Simulation summary

formula & system & theory & remark & surface formation energy [J/m2] \\
\hline
milotaite (PdSbSe) & (001)-oriented surface, 12.6 Å thick & r²SCAN+rVV10 & doubtful: it includes the strain energy of another functional's geometry & 0.65 \\